{"formula": "amorphous In-Ga-Zn-O (In:Ga:Zn = 3:1:1)", "case": "O atom (neighbours In at 2.09 Å (which has 5 O), In at 2.14 Å (5 O), Zn at 2.21 Å (4 O), In at 2.21 Å (5 O); 2.48 Å from the defect) at an O vacancy with one H 2.9 Å away (charge -1; as H on metal; the missing O was bonded to 2 In, 1 Ga and 1 Zn; the metals nearest to the vacant site are Ga at 1.4 Å, In at 2.0 Å, In at 2.2 Å, Zn at 2.4 Å and Ga at 3.2 Å)", "xc": "LAK ΔSCF on r²SCAN geometries", "remark": "not checked against measurements; a learned potential made the glass; the structure isn't a minimum in HSE06; it may ionize in a larger cell; metals trap two of the electrons, and in HSE06 such forms are almost never as stable as charge +1; without the cell's charged background, about 0.2 eV higher per unit of positive charge", "O 1s core-level shift (CLS) from the mean O binding energy in the pristine film [eV]": -0.31}